DFT results

Compound  Space group  System  Method  Result
CrCo  No. 221  using the CrAl cell parameters  PBEsol+SOC  net magnetic moment 0.75 μB per atom
LaLiCu2Ni2  No. 164  (10-10)-plane biaxial strain: +2%  r2SCAN  density of states within about 0.2 eV of the Fermi level 0.537 states/eV per atom; energy relative to the unstrained cell 4.218 meV/atom; mean in-plane stress, positive in tension 2.277 GPa
B4NPAs2  No. 115  -  SCAN  volume 11.1 Å³ per atom
Mg2SiGeP2As2  No. 1  P1 configuration, 58% heteroatomic pairs  PBEsol  hole mass (harmonic mean over directions) 0.279 m_e; energy relative to the C2 order with 67% unlike pairs -0.362 meV/atom